Simulation summary

[r2SCAN meta-GGA] RbMgAsCl6 (space group P312): conduction-band effective mass = 1.75 m_0
[r²SCAN+D4] Al4CdP4Se (space group No. 160): conduction-band effective mass = 0.35 m_0
[r2SCAN meta-GGA] BaMg2AsBi (space group P3m1): conduction-band effective mass = 0.37 m_0
[r2SCAN meta-GGA] Li2ZnF4 (space group I4/mmm): conduction-band effective mass = 0.66 m_0